Computed values

crystal & case & theory & remark & result \\
\hline
substitutional Ti_Hf defect at the (010) 180° domain wall of Pca2_1 HfO$_{2}$ & wall without tetragonal-mode reversal or polar-layer shift, moving with O kept inside its cation tetrahedron, one q = 0 defect per 53 Å² of wall, located at (0, 0, 0) in the non-polar parent cell & LDA on r2SCAN+rVV10 geometries & not checked against measurements; may be far too low, as this method favours a form midway through the step & barrier for the wall to step through the defect (easier direction) 0.228 eV; barrier for the wall to step through the defect (harder direction) 0.269 eV; barrier for the same area of wall without the defect 0.191 eV \\
a vacancy of N at the 180° domain wall on (11-20) in wurtzite GaN & the armchair inversion boundary, charge +1, one defect per 114 Å² of wall, wall moving held flat & r2SCAN+rVV10 & not checked against measurements; uncorrected for its images' field, which can attract the wall & barrier for the wall to step through the defect (easier direction) 1.971 eV; barrier for the wall to step through the defect (harder direction) 1.971 eV; highest overall climb for the wall to pass the defect (easier direction) 2.573 eV; highest overall climb for the wall to pass the defect (harder direction) 2.573 eV \\